| formula | symmetry | case | theory | remark | result |
|---|---|---|---|---|---|
| FeIn | P6/mmm | - | DFT-PBEsol | without LO-TO splitting | highest Γ-point phonon frequency 280 1/cm |
| MgHfNi4 | F-43m | - | DFT-PBEsol | without LO-TO splitting | highest Γ-point phonon frequency 367 1/cm |
| Ca2In4S5O3 | Cm | - | DFT-HSE06 | - | theoretical band-gap energy 2.11 eV |
| InSnSb | P63mc | under uniaxial strain of +2.4% in the [0001] direction, other dimensions fixed | DFT-PBEsol | - | density of states within about 0.2 eV of the Fermi energy 0.442 states/eV per atom; strain energy E_s 3.040 meV per atom; uniaxial stress (tension positive) 1.367 GPa |
| 2H delafossite AgAlO2 | - | +1.5% (11-20) biaxial strain, out-of-plane dimension fixed | DFT-PBEsol | - | lowest Γ-point phonon frequency excluding acoustic modes (imaginary reported as negative) 59.43 1/cm; direction-averaged optical dielectric constant 6.042; polarization-averaged long-wavelength refractive index 2.458 |
| Ba2HgO3 | R-3m | - | DFT (LDA) | doubtful: it includes the strain energy of another functional's geometry | formation energy -2.15 eV per atom |
| TiSb2O6F2 | P-3 | - | r2SCAN+D3(BJ) | doubtful | hole effective mass (harmonic mean over directions) 2.968 m_0 |
| Ta2W3N5 | P-6m2 | - | PET-OMat-S (machine-learned potential) | without LO-TO splitting | highest Γ-point phonon frequency 490 1/cm |
| Sc2PSe | P4/mmm | - | TPSS | - | mean atomic volume 19.5 Å³ per atom |
| BaScAgSe3 | Cmcm | - | PET-OMAD-S (machine-learned potential) | without LO-TO splitting | highest Γ-point phonon frequency 221 1/cm |
| CuNiGe3O8 | Cm | (100) biaxial strain, ε = -1.5% | DFT-PBEsol | - | lowest Γ-point phonon frequency excluding acoustic modes (imaginary reported as negative) 151.0 1/cm |
| MgCdZnO3 | P-3m1 | - | r2SCAN+rVV10 | - | mean atomic volume 10.6 Å³ per atom |
| CdPbSn2Te4 | P2/m | - | DFT-PBEsol | - | theoretical band-gap energy 0.00 eV |
| ordered Zn0.5Cd0.5Al1.5Ga0.5O4 | P-1 | - | DFT-HSE06 | - | mean nearest-neighbour (NN) distance of aluminum for a coordination number of 4 1.855 Å |
| LaLuCN2O2 | P3m1 | - | DFT-PBEsol | - | theoretical smallest valence-to-conduction band gap at the same k-point 3.853 eV |
| ordered Hg0.8Zn0.2Se0.2Te0.8 | R3m | - | PET-OMAD-S (machine-learned potential) | without LO-TO splitting | highest Γ-point phonon frequency 181 1/cm |
| LaPdSi | P-6m2 | under uniaxial strain of +2.4% in the [1-100] direction, other dimensions fixed | AM05 | - | theoretical band-gap energy 0.00 eV |
| Pb3HgS4 | P4/mmm | - | vdW-DF | - | lowest Γ-point phonon frequency excluding acoustic modes (imaginary reported as negative) -47.25 1/cm |
| Sr2BiBr | R-3m | - | HISS | - | highest zone-center phonon frequency of the computed cell 134.9 1/cm |
| PbSnSeS | Pmm2 | - | DFT-r2SCAN | without LO-TO splitting | highest Γ-point phonon frequency 203 1/cm |
| SiRu2O6 | P-31m | - | DFT-HSE06 | doubtful | mean atomic volume 9.2 Å³ per atom |
| CCl2F2 | Fdd2 | at 1.5 GPa | HSE06+D3(BJ) | - | theoretical smallest valence-to-conduction band gap at the same k-point 7.359 eV |
| Ru5Pt | P-6m2 | - | r2SCAN+rVV10 | - | density of states within about 0.2 eV of the Fermi energy 0.881 states/eV per atom |
| ordered Cd0.5Hg0.5S0.5Te0.5 | Pmm2 | (001) biaxial strain, ε = +1.6% | PBEsol0 | - | theoretical smallest valence-to-conduction band gap at the same k-point 1.100 eV |